At the RPBE on rescaled r²SCAN geometries level, one additional H atom incorporated in an amorphous Ru50Ta50 matrix (mean across supercells, equilibrium occupancy θ = 0.5 at the most stable site, ideal H2 gas) (remark: the same calculation in r2SCAN missed its lab check on diffusion barriers; a learned potential made the glass) shows a common logarithm of the gas pressure p (bar) at 25 °C of 3.0, a common logarithm of the gas pressure p (bar) at 100 °C of 3.8 and a common logarithm of the gas pressure p (bar) at 400 °C of 5.3.
According to r²SCAN+rVV10, the reaction Si-N + NH3 → Si-NH2 + H-N of one molecule with one Si-N bond in vitreous Si2N2O (single typical site: bond length 1.72 Å, Si under attack with 4 N neighbors, departing N with 3 Si neighbors and angles to the bond of 118° and 128°) (remark: a learned potential made the glass) has a zero-point correction ΔE_ZPE for the intact molecule adjacent to the bond before reaction (vs. isolated molecule and pristine glass) of 0.17 eV.